Simulation summary

Calculations on GaRh2Mn (Fm-3m) (+1.5% uniaxial strain along [001]) with r2SCAN meta-GGA yield a mean density of states in a window of roughly ±0.2 eV centred on EF of 0.575 states/eV per atom, a ⟨vF⟩ of 3.259 10⁵ m/s, a spin polarization P close to the Fermi level of 61.25 %, a maximum spin magnetic moment on a single atom of 3.864 μ_B, an energy relative to the unstrained structure of 1.642 meV atom⁻¹ and a tension-positive uniaxial stress of 2.600 GPa.
Calculations on WVSi2C4 (P3m1) (on the lattice of HfWSi2C4) with BLYP yield a mean density of states in a window of roughly ±0.2 eV centred on EF of 0.512 states/eV per atom.
With HSE06 hybrid DFT, we obtain for ZnPtHf (Cmcm) a mean density of states in a window of roughly ±0.2 eV centred on EF of 0.247 states/eV per atom, a modulus of rigidity (Hill average) of 60.04 GPa, a Hill-averaged Young's modulus of 160.9 GPa, a Poisson's ratio (Hill) of 0.340, a longitudinal acoustic velocity (polycrystalline average) of 4.183 km s⁻¹ and an aggregate shear-wave velocity VS of 2.062 km s⁻¹.
With HSE06 hybrid DFT, we obtain for Pt5Ag (P4/mmm) (on the lattice of AgAl5) a mean density of states in a window of roughly ±0.2 eV centred on EF of 0.744 states/eV per atom.
Calculations on Mg3Rh2CuIn3 (P-62m) with GGA-PBEsol yield a mean density of states in a window of roughly ±0.2 eV centred on EF of 0.427 states/eV per atom, a modulus of rigidity (Hill average) of 43.08 GPa, a Hill-averaged Young's modulus of 112.8 GPa, a C11 of 163.9 GPa, a C12 of 73.62 GPa and a C13 of 71.46 GPa.
Calculations on BaAgSiGe2 (I4mm) with LAK yield a mean density of states in a window of roughly ±0.2 eV centred on EF of 0.212 states/eV per atom.
Calculations on Ag2Pt3Sr (P6/mmm) with GGA-PBEsol yield a mean density of states in a window of roughly ±0.2 eV centred on EF of 0.362 states/eV per atom, a modulus of rigidity (Hill average) of 60.60 GPa, a Hill-averaged Young's modulus of 158.8 GPa, a C11 of 224.8 GPa, a C12 of 97.24 GPa and a C13 of 86.22 GPa.
Calculations on ScRhNiZn (F-43m) with GGA-PBEsol yield a mean density of states in a window of roughly ±0.2 eV centred on EF of 0.535 states/eV per atom, a ⟨vF⟩ of 3.425 10⁵ m/s, a modulus of rigidity (Hill average) of 36.93 GPa, a Hill-averaged Young's modulus of 102.7 GPa, a C11 of 171.1 GPa and a C12 of 148.8 GPa.
With r2SCAN meta-GGA, we obtain for AgZrHf2 (P4/mmm) (on the lattice of Hf2NbAg) a mean density of states in a window of roughly ±0.2 eV centred on EF of 1.041 states/eV per atom, a ⟨vF⟩ of 3.806 10⁵ m/s, an intraband plasma frequency ωp (isotropic average) of 5.071 eV, a Drude plasma frequency for light polarized in the basal plane of 5.510 eV, an intraband plasma energy for polarisation parallel to the c axis of 4.054 eV and a ⟨ρλ⟩ (orientational average) of 8.758 10⁻¹⁶ Ω m².
With r2SCAN meta-GGA, we obtain for ZnCuY4 (P4/mmm) (on the lattice of Y4AgZn) a mean density of states in a window of roughly ±0.2 eV centred on EF of 1.127 states/eV per atom.
Calculations on NbHf2Si (P4/mmm) with rSCAN yield a mean density of states in a window of roughly ±0.2 eV centred on EF of 0.687 states/eV per atom and a ⟨vF⟩ of 3.719 10⁵ m/s.
With MS-B86bl, we obtain for BaCa2LaCu (P4/mmm) a mean density of states in a window of roughly ±0.2 eV centred on EF of 1.141 states/eV per atom.